compound  space group  theory  remark  mixing enthalpy with respect to R3m InGa3As3P and R3m InGa3As3Bi [meV atom⁻¹]
In2Ga6As6BiP  Pm  WC  doubtful: it includes the strain energy of another functional's geometry  11.81